Compound & Space group & System & Method & Remark & Result \\
\hline
barium iron lead selenide (Ba$_3$Fe$_2$PbSe$_9$) & No. 164 & - & PBEsol+SOC & - & magnetic moment per atom 0.4 μ_B/atom \\
zirconium sulfide (ZrS$_2$) & No. 166 & at 1 GPa & HSE06+D3(BJ) & - & mean atomic volume 21 Å³/atom \\
Ge$_2$Si$_2$C & No. 160 & -1.2% biaxial strain in the (0001) plane & HSE06 hybrid DFT & - & density of electronic states g(E) within roughly 0.2 eV on either side of the Fermi level 0.095 states/eV per atom; total energy per atom referenced to zero strain 3.114 meV/atom; mean in-plane stress σ$_∥$ (positive = tensile) -2.553 GPa \\
cadmium mercury zinc telluride (Cd$_2$HgZnTe$_4$) & No. 156 & +2.25% shear strain between [0001] and [11-20] & DFT (PBEsol) & without LO-TO splitting & ω$_{max}$(Γ) 178 cm-1 \\
strontium palladium arsenide (SrPdAs) & No. 194 & - & DFT (PBEsol) & - & density of electronic states g(E) within roughly 0.2 eV on either side of the Fermi level 0.712 states/eV per atom \\
lanthanum iridium aluminum boride (LaIr$_2$Al$_2$B) & No. 123 & - & MS-PBEl & - & density of electronic states g(E) within roughly 0.2 eV on either side of the Fermi level 0.690 states/eV per atom \\
Bi2STeSe & P2/m & - & DFT-LDA & - & bulk modulus B$_0$ 41 GPa \\
Sb$_4$Al$_4$P$_3$As$_5$ & No. 8 & - & DFT (PBEsol) & - & lowest zone-center optical phonon frequency (negative if imaginary) 18.25 cm-1 \\
lead cadmium sulfide (PbCd$_2$S$_3$) & No. 44 & +4.5% uniaxial strain along [001] & HSE06 hybrid DFT & - & theoretical bandgap 2.5 eV \\
In$_7$As$_2$Sb$_5$ & No. 160 & +1.5% uniaxial strain along [11-20] & PET-MAD-S 1.6 (machine-learned potential) & - & lowest zone-center optical phonon frequency (negative if imaginary) 21.08 cm-1 \\
ZnScRbBr$_4$Cl$_2$ & No. 5 & - & r2SCAN meta-GGA & - & ΔE$_f$ -1.9 eV atom⁻¹ \\
Sc$_2$CdGa intermetallic & No. 225 & on the lattice of Sc2ZnGa & DFT-LDA & - & lowest zone-center optical phonon frequency (negative if imaginary) 151.3 cm-1 \\
TaNb$_2$Mo$_2$Rh intermetallic & No. 107 & at 12 GPa & r2SCAN meta-GGA & without LO-TO splitting & ω$_{max}$(Γ) 280 cm-1 \\
Mg2Cd3SSe4 & R3m & - & DFT (PBEsol) & - & lowest zone-center optical phonon frequency (negative if imaginary) 24.76 cm-1 \\
zinc gallium oxide (ZnGa$_2$O$_4$) & No. 63 & - & DFT (PBEsol) & - & effective mass of electrons 0.20 m0 \\
cesium potassium bismuth fluoride (CsK$_2$BiF$_6$) & No. 146 & - & DFT (PBEsol) & without LO-TO splitting & ω$_{max}$(Γ) 414 cm-1 \\
strontium titanium lead oxide (Sr$_2$TiPbO$_6$) & No. 12 & - & DFT (PBEsol) & - & effective mass of electrons 0.39 m0 \\
potassium bismuth ruthenium oxide (K$_2$BiRuO$_6$) & No. 225 & - & r2SCAN meta-GGA & doubtful & mass per unit volume 5.493 g cm⁻³; lattice parameter a 8.366 Å; mean distance between the bismuth site and the 6 closest atoms 2.296 Å \\
Sr5MgSe6 & C2/m & - & PET-MAD-S 1.6 (machine-learned potential) & - & mean atomic volume 29 Å³/atom \\
Y$_2$C$_3$N$_6$ & No. 12 & - & HISS & - & theoretical minimum direct energy gap 4.351 eV; polycrystalline shear modulus in the Voigt-Reuss-Hill approximation 50.24 GPa; Young's modulus (Voigt–Reuss–Hill average) 131.2 GPa; polycrystalline Poisson's ratio ν (Hill average) 0.306; aggregate compressional wave velocity V$_P$ 7.101 km/s; transverse acoustic velocity v$_T$ in polycrystalline form 3.753 km/s \\
HfSeTe & No. 156 & at 1.5 GPa & r²SCAN+rVV10 & - & mean atomic volume 27 Å³/atom \\
CsCu3S2 & P-3m1 & - & r2SCAN meta-GGA & doubtful: two programs disagree under PBEsol & c 6.695 Å \\
SnMgSe2 & P63mc & +1.6% uniaxial strain along [1-100] & r²SCAN+rVV10 & - & total energy per atom referenced to zero strain 0.722 meV/atom; stress along the uniaxial loading direction (positive for tension) 0.517 GPa \\
ScHfCu$_2$ intermetallic & No. 139 & - & PET-OMat-S (machine-learned potential) & - & bulk modulus B$_0$ 108 GPa \\